DFT results

S-for-C substitution in the near-interface region of SiO2 on polar-oriented 4H-SiC, SiO2 on silicon-face (0001) 4H-SiC, site in the SiC 1.2 Å away from interface 1, with 4 nearest-neighbour Si by DFT (r2SCAN) (remark: one site in one model; a metastable level in HSE06; the same calculation in HSE06 missed its lab check) → E_t − E_v (+2/+1), 4H-SiC 2.08 eV, E_t − E_v (+1/0), 4H-SiC 2.15 eV